Computed values

Task: estimate the DFT-PBEsol result for a (111)-oriented slab of Ni-Ag compound NiAg3 (approximately 9 Å thick) (remark: doubtful).
Answer: density of states within about 0.2 eV of the Fermi energy 0.543 states/eV per atom

Task: estimate the DFT-PBEsol result for the corundum-type Ga2O3 (0001) surface (6.7 Å thick film).
Answer: ionization energy 7.23 eV

Q: What does revTPSS give for the zinc-blende SiGe (110) surface in No. 216 (3.9 Å thick hydrogen-passivated film)?
A: The ionization energy is 5.06 eV.

Q: What does PBE+D3(BJ) give for a two-dimensional (2D) nanosheet of HfPt2SSe5 in No. 8 (2-layer-thick film) (remark: doubtful: the cells may differ in a second way, such as a distortion that only some of them made, so their differences needn't come from the stated change)?
A: The cleaving energy is 0.48 J m⁻².